Simulation summary

We ran r²SCAN on RbAu3Ga2 (#62) and found that its quadrupole coupling size (Ga) is 13.2 MHz and its highest NQR line (Ga) is 7.11 MHz.